First-principles data

Ag2MnSnS4 (I-42m, #121) by r2SCAN meta-GGA → Bader volume averaged over Ag sites 22.3 Å³, Bader volume averaged over Mn sites 14.4 Å³, Bader volume averaged over Sn sites 18.7 Å³, Bader volume averaged over S sites 27.7 Å³
Sr2PtAu3Al4 (P-4m2, #115) by r2SCAN meta-GGA → Bader volume averaged over Sr sites 18.4 Å³, Bader volume averaged over Pt sites 30.2 Å³, Bader volume averaged over Au sites 34.5 Å³, Bader volume averaged over Al sites 9.6 Å³